Computed values

- P substituting for Si at the Σ11 (113)[1-10] symmetric tilt grain boundary in fluorite CoSi2, GB solute coverage = 1.07 atoms nm⁻²: r²SCAN (remark: not checked against measurements) segregation energy from the same sort of site in bulk CoSi2 (negative if bound) (most stable site) -0.26 eV